formula & symmetry & functional & result \\
\hline
Co1 Pt1 S4 & #10 & r2SCAN+rVV10 & average QTAIM atomic volume of Co 9.2 Å³; average QTAIM atomic volume of Pt 15.7 Å³; average QTAIM atomic volume of S 18.3 Å³ \\
Ce4 Mo1 O10 & #166 & r2SCAN+U & per-atom electron population of the occupied Ce(5d) states 1.3; VBM-referenced center of mass of the occupied Ce 5d partial DOS -3.99 eV; per-atom electron population of the occupied Ce(4f) states 0.8; VBM-referenced center of mass of the occupied Ce 4f partial DOS -2.35 eV; per-atom electron population of the occupied Mo(4d) states 3.7; VBM-referenced center of mass of the occupied Mo 4d partial DOS -3.21 eV \\
Al8 Mn1 Pt2 & #71 & r2SCAN & average volume per atom 15.2 Å³/atom \\
Na1 O6 Ru1 Sr2 & #14 & r2SCAN & ΔE_f -2.00 eV/atom \\
Ca1 Sb2 Y2 & #127 & r2SCAN+rVV10 & wavelength of the dip in R(λ) 480 nm; R_min at the reflectivity dip 34 % \\
Bi5 Pt3 Sn1 & #10 & r2SCAN+rVV10 & Pt 5d PDOS at E_F (states/eV/Pt atom) 0.16; Sn 5s PDOS at E_F (states/eV/Sn atom) 0.045; Sn 5p PDOS at E_F (states/eV/Sn atom) 0.27; Bi 6s PDOS at E_F (states/eV/Bi atom) 0.036; Bi 6p PDOS at E_F (states/eV/Bi atom) 0.35 \\
erbium rhodium boride (ErRh4B4) & #142 & r2SCAN & L* value 78; CIELAB a* -1; CIE 1976 b* coordinate 1; chroma in the CIE L*a*b* colour space 2 \\
P1 Sb1 Zr2 & #194 & r2SCAN & reflectance at 450 nm 44 %; reflectance at 550 nm 46 %; reflectance at 633 nm 45 %; reflectance at 650 nm 45 % \\